Calculations on tin [#227] (under 8 GPa) with GW (G0W0@PBE) yield a calculated minimum direct band gap of 0.758 eV. In experiments on Sn (α, Fd-3m) at ambient pressure, the band gap is 0.0 eV (0 K).